Calculated properties

- otherwise clean Si(001)-2×1 with in-plane strain ε∥ = +3.0%, reaction BH2* → BH* + H* (decomposition of an adsorbed fragment; the group's H moves to a surface Si atom that is three or more bonds from its site, and its B atom bonds to a surface Si atom that is two bonds from its site) at the two atoms of one dimer (Si-BH2 and Si-H), 2.51 nm² supercell: r²SCAN+rVV10 (remark: a bare dimer is flat rather than buckled in some state; its electronic state is in doubt; on this stretched face a flat dimer may be lower; the surface rearranged as it relaxed) length of the newly formed H-Si bond in the product 1.49 angstrom, length of the newly formed B-Si bond in the product 2.00 angstrom